Calculated properties

According to a mean-field microkinetic model on optB88-vdW//rev-vdW-DF2 (worse than guessing on published processes), plasma-free ALD of Mo metal on Mo(111) by successive pulses of Mo(C6H6)2, O3 and H2 (doses: 10 Pa for 2 s then 100 Pa for 10 s then 100 Pa for 10 s, with 5 s purges) (remark: this model missed its lab check; the model has no sink for the precursor's carbon, so any that stays limits growth; no sign that the precursor is stable; saturation is unsure, as dense layers rebuild the surface) has a highest temperature of the ALD window, scanned from 50 to 400 °C of 400 °C. At the level of a mean-field microkinetic model on r2SCAN+rVV10//rev-vdW-DF2 (worse than guessing on published processes), thermal ALD of Ir on Ir(100) from Ir(CH2CHCH2)3, then H2 (doses: 10 Pa for 2 s then 100 Pa for 10 s, with 5 s purges) (remark: this model missed its lab check; the model has no sink for the precursor's carbon, so any that stays limits growth; no sign that the precursor is stable) shows a highest temperature of the ALD window, scanned from 50 to 400 °C of 400 °C.